Calculated properties

aluminate sodalite Sr4Al6O12S was studied in Boltzmann equation in r²SCAN, where its off-diagonal share of the lattice thermal conductivity at 300 K from r2SCAN Boltzmann transport equals 29.86 %, its anisotropy factor κ_lat(max)/κ_lat(min) at T = 300 K from the BTE with the r2SCAN meta-GGA equals 1.00, its smallest principal value of the lattice thermal conductivity tensor at 300 K calculated with the r²SCAN functional equals 1.79 W/(m·K), its average phonon linewidth-to-frequency ratio at 300 K from the Boltzmann transport equation with r2SCAN equals 4.00 % and its directionally averaged lattice thermal conductivity κL at 300 K from the r2SCAN phonon BTE equals 1.79 W/(m·K).
orthorhombic strontium orthosilicate (Cmc21) was studied in r²SCAN0, where its heat of formation equals -2.8 eV per atom. When Sr2SiO4 (phase not stated) is measured, the formation enthalpy is -2270.5 kJ/mol (298 K).
orthorhombic BaPd2Sn (Pnma) was studied in r²SCAN, for the best-conducting or the mean polarisation (remark: above a zero of ε1 at 1.12 eV that is too damped to count), where its lowest plasmon resonance energy (max-conductivity or avg. polarization) equals 10.50 eV.
ordered inverse spinel zinc orthostannate (P4122) (carriers: holes) was studied in HSE06 with spin-orbit coupling where it matters, averaged at 300 K, over all directions, where its average hole effective mass (HSE06) equals 4.01 mₑ.
Within r2SCAN meta-GGA, Sr2LuRuO6 (P21/c) is found to have a volumetric mass density of 6.81 g/cm³, a formation energy with respect to competing phases of -43 meV/atom and an atomisation energy per atom of 5.87 eV per atom.
orthorhombic SZO (Pnma) was studied in HSE06 hybrid DFT, where its high-frequency dielectric constant equals 4.01, its frequency of the softest optical mode at the Brillouin-zone center equals 93 cm⁻¹ and its frequency of the highest optical mode at the Γ point (LO–TO splitting included) equals 798 cm⁻¹.
orthorhombic Mg2SiSe4 (Pnma) was studied in r2SCAN meta-GGA, where its volume equals 23 Å³/atom.
Within r2SCAN meta-GGA, ZnMn2Se4 (Fd-3m) is found to have a calculated band gap of 0.0 eV.
chalcopyrite lithium gallium telluride (temperature: 300, grain: 20, mass of: Li, mass: 65.0) was studied in Boltzmann equation in r²SCAN, with Li's mass set to 65, where its wave-like tunneling fraction of the lattice thermal conductivity at 300 K from the Boltzmann transport equation in r2SCAN with the mass of one element altered equals 2.31 %, its four-phonon contribution to the total scattering rate of heat-carrying phonons at 300 K with one element's mass modified (BTE, r2SCAN) equals 15.1 %, its κ-weighted median phonon MFP at 300 K with mass substitution on one element (Boltzmann transport, r2SCAN meta-GGA) equals 82.7 nm, its BTE-calculated LTC along the a axis at 300 K using r2SCAN with one element assigned a different mass equals 3.27 W/(m·K), its r2SCAN lattice thermal conductivity κ_lat in the b direction at 300 K from the Boltzmann transport equation with one element's mass altered equals 3.27 W/(m·K) and its c-axis lattice thermal conductivity at 300 K from the Boltzmann transport equation in r2SCAN with the atomic mass of one element altered equals 4.21 W/(m·K).
tetragonal Sc2MoO6 (P42/mnm) was studied in HSE06, on the structure from r²SCANh, where its HSE06 electronic dielectric constant equals 5.05.
Within r²SCAN+rVV10, cubic Ti3GaO (Pm-3m) is found to have a volume of 14 Å³/atom.
M-type lutetium tantalate was studied in r2SCAN meta-GGA, where its bulk modulus equals 174 GPa.
orthorhombic barium monogermanide (Cmcm) was studied in r2SCAN meta-GGA, where its width of the hyperbolic energy window equals 0.00 eV, its C* equals 4, its CIE L* equals 70, its a* equals 1, its CIE 1976 colour parameter b* equals -4 and its smallest principal plasma frequency ħω_p equals 0.84 eV.
Within r²SCAN+rVV10, the (101) face of orthorhombic phosphorus sesquisulfide (Pnma) is found to have a surface energy γ of 0.1 J m-2.
Mo4N3 (I4/mmm) was studied in r2SCAN meta-GGA, where its volumetric mass density equals 9.18 g/cm³, its formation energy with respect to competing phases equals 221 meV/atom, its atomisation energy per atom equals 5.52 eV per atom and its DOS(EF) equals 0.65 per eV per atom.
Cs3LaBi2O6 (P-3m1) was studied in r²SCAN+rVV10, where its total magnetic moment per atom equals 0.0 μB/atom.
Within r²SCAN+rVV10, orthorhombic LaGaTe2 (Cmcm) (temperature: 300) is found to have a Γ_4ph/Γ_total of heat-carrying phonons at 300 K (r2SCAN, BTE) of 9.6 % and a cutoff MFP giving half of the total lattice thermal conductivity at 300 K by the BTE with the r2SCAN meta-GGA of 25.4 nm.
ximengite (bismuth phosphate) was studied in r²SCAN+rVV10, where its total magnetic moment per atom equals 0.0 μB/atom.
Within r²SCAN+rVV10, InGeTe3 (P-31m) (remark: without LO-TO splitting) is found to have a highest Γ-point phonon frequency of 286 cm⁻¹.
Within Meep, on r²SCAN, tetragonal PrHg6 (P4/mmm) is found to have a WGP ER (λ = 193 nm) of 4.3 dB and a wire-grid transmittance T at λ = 193 nm of 18 %.
hexagonal WAl5 (P6322) was studied in r2SCAN meta-GGA, where its bulk modulus equals 140 GPa.
Within time-dependent LDA, B1 barium sulfide is found to have an energy of the dominant peak in the electron energy-loss spectrum from time-dependent DFT of 24.1 eV.
monoclinic Co3Pd4 (C2/m) was studied in r2SCAN meta-GGA, where its maximum local moment m_max equals 2.24 μ_B, its saturation magnetisation μ_0M_s equals 0.92 T, its absolute DOS spin polarization at EF equals 66 % and its magnetic energy difference ΔE = E_other − EFM (lowest-energy other order) equals 63 meV per magnetic atom.
Within r2SCAN meta-GGA, cubic Y3TeSe3 (I4132) is found to have a shear modulus of elasticity of 29 GPa and a modulus of elasticity in tension of 72 GPa.